Simulation summary

HSE06 run on hexagonal MgPbSSe [P-6m2, #187], (11-20) facet, 6.0-Å-thick slab finished: calculated energy band gap = 1.18 eV